DFT results

LaCoPO (lanthanum cobalt phosphide oxide) (space group P4/nmm), (1 0 0)-oriented surface, 7.8 Å thick; HSE (remark: doubtful: a missing or small moment may come from starting with too little spin, or none); maximum local spin moment 0.000 Bohr magnetons